{"compound": "MnFe2Co8Ni", "space_group": "Cmm2", "method": "HSE", "net magnetization [μB/atom]": 2.09}
{"compound": "(10-10)-oriented Cu2FeAlO4 surface", "space_group": "P-3m1, #164", "system": "thickness t = 4.9 Å", "method": "HSE", "net magnetization [μB/atom]": 0.62}
{"compound": "DyBiV2O8", "space_group": "I-4m2", "method": "PBEsol+U", "net magnetization [μB/atom]": 0.42}
{"compound": "MnPdNiGa", "space_group": "I-4m2, #119", "method": "r2SCAN+rVV10", "net magnetization [μB/atom]": 1.12}
{"compound": "Co3AuSn2", "space_group": "P-3m1, #164", "method": "r2SCAN+rVV10", "net magnetization [μB/atom]": 0.54}
{"compound": "Mg2Sc2MnS6", "system": "thin film exposing the (110) face, ~10 Å thick, indexed on the ordered crystal's axes, outermost S replaced by Se", "method": "GGA-PBEsol", "net magnetization [μB/atom]": 0.45}
{"compound": "(010)-oriented GdO2 surface", "space_group": "C2/m, #12", "system": "thickness t = 3.9 Å", "method": "LDA+U+SOC", "net magnetization [μB/atom]": 2.32}
{"compound": "GdNbO4", "space_group": "C2/c", "system": "(110) surface, 4.8 Å film", "method": "r²SCAN", "net magnetization [μB/atom]": 1.17}